When the (010) surface of Pb4SnSTe4 (space group Cm) (4.6 Å film) is calculated with HSE03, the electron affinity (EA) is 3.44 eV.
We ran DFT-PBEsol on B5P2AsSb2 (space group P1) and found that its bulk modulus B is 135 GPa.